Calculated properties

reaction Si3H8* → SiH3SiH2* + SiH3* on Ni/Si-terminated NiSi(111) precovered with 1.9 Me-amd per nm², 1.54 nm² cell, Me-amd: N,N'-dimethylacetamidinate by RPBE//rev-vdW-DF2 (remark: the layer rearranges into a higher form than its reference, and a lower one may exist; the search may have missed a lower arrangement of the layer; the barrier may be far too high, as the top wasn't joined to the reactant; no saddle, as the path falls straight to the products) => maximum energy along the proposed path relative to the separately adsorbed products 2.79 eV, highest energy on the proposed pathway, relative to the vapor-phase reactant 1.20 eV
H abstraction from SiH4* forming SiH3* and H* on Mo(110) functionalized with 1.7 acac per nm², 1.75 nm² cell, acac: acetylacetonate by rev-vdW-DF2 (remark: this method missed its lab check on clean surfaces' barriers; an adsorbed state may be short-lived; the search may have missed a lower arrangement of the layer; no saddle, as the path falls straight to the products; the top lies below the separated reactants or products) => maximum energy along the proposed path relative to the separately adsorbed products 0.58 eV